Calculated properties

| compound | symmetry | system | theory | result |
|---|---|---|---|---|
| GaP(110) clean surface | - | neutral O atom on P's site, 1.25 nm² supercell | r2SCAN+rVV10 | Bader charge of the O atom in the top atomic layer -1.28 e; O Bader charge, second atomic layer -1.29 e; net atomic charge of O from Bader analysis, sixth layer -1.28 e |
| Mg3CdTe4 | P-43m | interstitial O, an ordered alloy | r2SCAN+rVV10 | Bader charge on O for defect charge state q = +1 -1.40 e; Bader charge on O for defect charge state q = 0 -1.41 e; Bader charge on O for defect charge state q = -2 -1.67 e |